DFT results

1. clean Ru(0001), surface Ru atom (bonded to 9 Ru, and to Sn of the adsorbate; level with the adsorbate-free surface's top heavy atom; one of 2 alike) beside reacted SnCl4 (split into Sn (on Ru) and 4 × Cl (on Ru)), coverage 0.99 per nm²: PBEsol ΔSCF on r²SCAN+rVV10 geometries (remark: its lab check passed, but had no case like this; other products may be lower) Fermi-referenced Ru 3d5/2 XPS binding energy calibrated to a single measured peak 279.49 eV, ΔE_B(Ru 3d5/2) relative to the substrate line -0.50 eV
2. non-crystalline Al₂O₃ carrying 7.2 OH per nm² of surface, O atom (bonded to H and C; accepting an H bond from O, donating an H bond to O) of intact adsorbed acetylacetone (enol), coverage 0.90 per nm²: r²SCAN on r²SCAN+rVV10 geometries (remark: one small patch, and a learned potential made the glass; the surface is metastable, as it has a lower form) ground-state Bader charge of O -1.23 e, Bader atomic charge q(O) in the core-hole final state, hole charge counted -0.74 e, number of electrons gained by the adsorbate on core-hole formation from Bader analysis, which overestimates the charge transfer 0.11
3. Sb_Sc defect 0.2 Å beneath the Al/Sc-terminated (111) surface of Al₃Sc, Sb relaxes off the site: RPBE on rescaled rev-vdW-DF2 geometries (remark: the same calculation in rev-vdW-DF2 missed its lab check on pure metals) E_form(Sb_Sc) with respect to SbH₃(g) − 3/2 H₂(g) and solid Sc 0.44 eV, segregation energy relative to the equivalent site 4.9 Å below the surface (negative if this site is favored) -2.11 eV
4. Si–O bond cleavage by HF in the low-k organosilicate cluster model Si(CH₃)(OH)₂-OH in aqueous solution, 3 further explicit waters, etchant at 1 mol/L, associative path: ωB97M-V/SMD//B3LYP-D4 (remark: this method missed its lab check; the change with temperature is unreliable) Gibbs free energy barrier at 80 °C (largest rise from the reactants or any preceding minimum) 84.1 kJ mol⁻¹, log10 of the per-bond transition state theory rate in s⁻¹ at 80 °C in 1 M etchant 0.4